Crystal, Space group, Case, Theory, Remark, Result
Ta₂Si (ditantalum silicide), "I4/mcm, no. 140", V_Ta-V_Si divacancy, r²SCAN, this method missed its lab check on diffusion in compounds, "Em in the basal plane 1.55 eV; sum of defect formation energy and basal-plane migration barrier, stoichiometric crystal at 300 °C 6.81 eV; c-axis migration barrier 0.71 eV; activation enthalpy for diffusion parallel to c, ΔHf + ΔHm, at stoichiometry and 300 °C 5.97 eV"
N vacancy in a TiN(001)/amorphous HfO₂/TiN(001) stack, -, "in the electrode's outer plane at interface 1, at a site bonded to 5 Ti, 8.6×10¹³ per cm²", r²SCAN, one site in one model; not checked against measurements, "formation energy at the metal gate Fermi level, chemical potential from N₂ molecules 2.85 eV"
aqueous-phase attack of the HF₂⁻ ion that cleaves the Si–N bond of Si(NH₂)(OH)₂-NHSiH₃ (a cluster representing silicon nitride), -, "3 further explicit waters, etchant at 1 mol/L, associative path", ωB97M-V/C-PCM//B3LYP-D4, this method missed its lab check, ΔGRC relative to isolated reactants (T = 25 °C) 15.4 kJ mol⁻¹; activation free energy from the separated reactants to the first transition state (Si–F bond formation) at 25 °C 39.3 kJ mol⁻¹; free energy of intermediate 1 (adduct) at 25 °C with respect to the separated reactants -23.2 kJ mol⁻¹; Gibbs free energy of the second intermediate (adduct) relative to the separated reactants at 25 °C 36.0 kJ mol⁻¹; free energy of adduct intermediate IM3 with respect to the isolated reactants at 25 °C 17.4 kJ mol⁻¹; ΔG‡ of TS4 (Si–N bond scission) measured from the separated reactants at 25 °C 25.4 kJ mol⁻¹
monoclinic hafnia, -, "complex formed by a substitutional C impurity at the O site and a substitutional N impurity at the O site, charge +1, on the O site with 3 Hf at 2.04 to 2.14 Å, atom: N with 1 C at 1.30 Å and 3 Hf at 2.12 to 2.65 Å, part of the defect", r²SCAN, -, ground-state Bader charge of N -1.53 e
interstitial platinum within the layer of free-standing single-layer 2H-MoS₂, -, -, r²SCAN+rVV10, the same atoms are lower as another defect; such values missed their lab check, charge-state transition level (2+/+) referenced to the VBM -0.23 eV; charge-state transition level (2+/+) under the CBM 2.00 eV; charge-state transition energy E(+2/+1) on the absolute vacuum scale -6.39 eV; charge-state transition level (+/0) referenced to the VBM 0.78 eV; charge-state transition level (+/0) under the CBM 0.99 eV; charge-state transition energy E(+1/0) on the absolute vacuum scale -5.38 eV
a 3-layer stack of MoSe2 in AbA CaC AbA stacking, -, "sites lettered from the bottom, anions in capitals, in an applied vertical field D/ε0, positive upward, atoms held fixed, steps are vacuum above minus below, without the applied field's own drop", r²SCAN+rVV10, not checked against measurements, electrostatic potential step at D/ε0 = -2 V/nm -3347.3 mV; electrostatic potential step at D/ε0 = -1 V/nm -1673.5 mV; electrostatic potential step at D/ε0 = -0.4 V/nm -669.4 mV; electrostatic potential step at D/ε0 = 0 V/nm 0.0 mV; electrostatic potential step at D/ε0 = 0.4 V/nm 669.4 mV; electrostatic potential step at D/ε0 = 1 V/nm 1673.5 mV
"octafluorocyclobutane adsorbed on Si0.5Ge0.5(100), with OH on each dimer's Si and H on its Ge, on alternate sides of the row", -, "coverage 0.82 per nm², intact", RPBE-D3//r²SCAN+rVV10, not checked against measurements; one random arrangement of the alloy, "energy of adsorption, negative when adsorption is favorable -0.22 eV"
β-Si₃N₄(0001) surface with 6.0 NH₂ groups and 6.0 NH groups per nm², -, "etch step (*N)2(*NH)SiH + H2O(g) → (*N)2(*NH)Si(OH) + H2(g) (H2O replacing H), 1.50 nm² cell", transition-state theory on HSE06-D3(BJ)//r²SCAN+rVV10, r2SCAN+rVV10 missed its lab check on barriers, "base-10 logarithm of the reaction rate in s⁻¹ per unoccupied site, starting from the gaseous reactant at 1 Torr and 25 °C -24.5; base-10 logarithm of the reaction rate in s⁻¹ per unoccupied site, starting from the gaseous reactant at 1 Torr and 250 °C -13.0; base-10 logarithm of the reaction rate in s⁻¹ per unoccupied site, starting from the gaseous reactant at 1 Torr and 600 °C -6.8; log10 of the elementary-step rate constant in s⁻¹ from the adsorbed state at T = 25 °C -22.2; log10 of the elementary-step rate constant in s⁻¹ from the adsorbed state at T = 250 °C -7.1; log10 of the elementary-step rate constant in s⁻¹ from the adsorbed state at T = 600 °C 0.9"